DFT results

| compound | case | functional | remark | result |
|---|---|---|---|---|
| adlayer of MoCp on Mo(321) | simulation cell of 1.11 nm² in the surface plane | RPBE//rev-vdW-DF2 | not checked against measurements; at best metastable in rev-vdW-DF2; lies above a mixture of thinner and denser layers in rev-vdW-DF2 | mean formation energy per adsorbate (5.4 per nm², against Mo(s), CH4(g) and H2(g)) 7.64 eV |
| amorphous InGaZnO_x (In/Ga/Zn molar ratio 1/1/4) | O atom (bonded to 1 In and 2 Zn; 3.24 Å from the defect) at an O vacancy (charge +2; the missing O was bonded to 1 In, 1 Ga and 1 Zn; nearest metals In at 2.2 Å, Zn at 2.3 Å, Ga at 2.8 Å, Zn at 3.1 Å and Zn at 3.4 Å) | r2SCAN | such values missed their lab check; a learned potential made the glass | quadrupole coupling C_Q of ¹⁷O 4.33 MHz; field-gradient asymmetry η 0.11 |